DFT results

Crystal, Symmetry, Method, n-type Fermi surface complexity factor N_v*K* from HSE06, Effective mass m* of electrons along the axis of smallest mass from the HSE06 hybrid functional [m_e], HSE06 conduction-band effective mass in the heavy-mass direction [m_e], Minimum vertical separation between the two lowest conduction bands near the CBM (HSE06) [eV], Assured Fermi surface complexity factor for electrons from HSE06, Assured electron DOS mass m_de calculated with the HSE06 hybrid functional [m_e]
GeSiAs, "R-3m, rhombohedral", HSE06 hybrid DFT, 7.2, 0.25, 0.46, 0.20, 7.2, 1.10
NaLi2In3Se3S3, "P31m, trigonal", HSE06 hybrid DFT, 7, 0.35, 0.87, 0.50, 7, 1.62
NaBiSe2, "R-3m, rhombohedral", HSE06 hybrid DFT, 1.4, 0.17, 1.19, 1.72, 1.4, 0.29
HgB2Se2, "R-3m, rhombohedral", HSE06 hybrid DFT, 10.7, 0.06, 0.55, 1.39, 10.7, 0.40
YIn11N12, "Pmc2_1, orthorhombic", HSE06 hybrid DFT, 0.9, 0.11, 0.15, 0.91, 0.9, 0.12
Cu2ZnGaSi2P3S3, P31, HSE06 hybrid DFT, 7.6, 0.24, 1.34, 0.01, 7.6, 1.30
Al2Si7C7N2, "Cmc2_1, orthorhombic", HSE06 hybrid DFT, 2.2, 0.26, 2.01, 0.28, 2.2, 0.77